Simulation summary

HfRhAl in P-62m
functional: DFT (r2SCAN)
formation energy: -0.9 eV per atom

NaHg2GaF8 in P2/m
functional: DFT (r2SCAN)
volume: 15 A^3/atom

ScY in C2/m
functional: DFT (r2SCAN)
mean Bader atomic volume of yttrium: 26.6 Å³
mean Bader atomic volume of scandium: 28.6 Å³

Li3SrMnN3 in R-3
functional: DFT (r2SCAN)
shear modulus μ: 64.7 GPa
modulus of elasticity in tension: 155 GPa
Poisson ratio (ν): 0.20
density: 3.67 g/cm³
incompressibility K: 86.4 GPa
A^U: 0.02